DFT results

| Formula | Symmetry | Case | Theory | Remark | Weakest principal silicon-29 hyperfine coupling [MHz] | ²⁹Si A-tensor principal component of second-largest magnitude [MHz] | Largest-magnitude principal value of the ²⁹Si hyperfine tensor [MHz] |
|---|---|---|---|---|---|---|---|
| c-Si | - | gold-sodium pair (Au_{Si}–Na_{i}), charge -1, spin 1/2, about C1 symmetry, nucleus: Si with 3 Si at 2.34 to 2.42 Å, 1 Au at 2.50 Å and 1 Na at 2.77 Å, with the most spin | DFT-HSE06 | the isotropic part lacks core polarization | -175 | -176 | -272 |
| β-Si3N4 | P6_3/m | rhodium dopant on a silicon site, charge -2, spin 3/2, about Cs symmetry, nucleus: Si with 4 N at 1.64 to 1.76 Å, 3.08 Å from the atom with the most spin, mean of 2 alike | DFT-HSE06 | the isotropic part lacks core polarization | -3.28 | -4.19 | -5.04 |
| sinoite (Si2N2O) | - | vanadium dopant on a silicon site, charge -1, spin 1, about C1 symmetry, nucleus: Si with 1 O at 1.63 Å and 3 N at 1.68 to 1.74 Å, 3.06 Å from the atom with the most spin | DFT-HSE06 | the isotropic part lacks core polarization | -12.9 | -13.0 | -15.9 |
| 4H-SiC | P6_3mc | molybdenum at an interstitial site, 4H polytype, charge +3, spin 3/2, about C3v symmetry, nucleus: Si with 4 C at 1.76 to 2.06 Å and 1 Mo at 2.27 Å, 2.27 Å from the atom with the most spin, mean of 3 alike | DFT-HSE06 | the ground state is unsure; the isotropic part lacks core polarization | 12.7 | 13.4 | 15.2 |